Simulation summary

baddeleyite (ZrO2), defect pair of Cl replacing O and Hf replacing Zr, charge 0, spin 1/2, on the O site with 3 Zr at a mean 2.09 Å, about C1 symmetry, nucleus: Zr with 7 O at 2.06 to 2.29 Å, 5.58 Å from the atom with the most spin; HSE (remark: not checked against measurements); quadrupole coupling eQVzz/h of ⁹¹Zr -25.9 MHz; field-gradient asymmetry η 0.08
Hf1 O4 Zr1 (space group Pc), defect pair of W replacing Hf and interstitial O, polar orthorhombic phase, Hf and Zr in alternate (001) planes, charge -1, spin 1/2, about C1 symmetry, nucleus: Zr with 7 O at 2.05 to 2.28 Å, 3.48 Å from the atom with the most spin; DD-PBE0 on HSE06 geometries (remark: not checked against measurements); quadrupole coupling eQVzz/h of ⁹¹Zr -34.7 MHz